{"formula": "BN", "case": "ultrathin sheet, +2.4% biaxial strain in its plane", "xc": "HSE", "E_vac − E_CBM [eV]": 0.98}